DFT results

| Formula | Symmetry | Method | d(log moment)/d(log volume) | Bulk modulus B [GPa] |
|---|---|---|---|---|
| MgMnCu₄Ga₂ intermetallic | P4/mmm | DFT-r2SCAN | 0.37 | 113 |